Calculated properties

Formula & Space group & Functional & Electron density-of-states effective mass [mₑ] & Conduction-band effective DOS at 300 K [cm⁻³] & Energy difference between the first and second conduction bands [eV] & Valence-band hole effective mass [mₑ] & m$_{dh}$* [mₑ] & Effective density of states in the valence band at 300 K [cm⁻³] \\
\hline
GaF3 & Fd-3m & r2SCAN meta-GGA & 0.53 & 9.6e+18 & 4.23 & 8.6 & 22 & 2.6e+21 \\